r²SCAN run on LuCu2Si [Cmcm], +1% biaxial strain in the (100) plane finished: longest distance from Lu to its first shell of neighbours = 3.138 Å, strain normal to the (100) plane = -0.810 %
HSE run on LiLu2NbO6 [P21/c], -0.8% biaxial strain in the (010) plane finished: longest distance from Lu to its first shell of neighbours = 2.746 Å, strain normal to the (010) plane = 0.479 %
HSE run on Lu3AlO6 [Cmc21], +3.6% biaxial strain in the (100) plane finished: longest distance from Lu to its first shell of neighbours = 2.580 Å, strain normal to the (100) plane = -1.781 %
r²SCAN run on Lu2ZnNi2 [Immm] finished: longest distance from Lu to its first shell of neighbours = 3.426 Å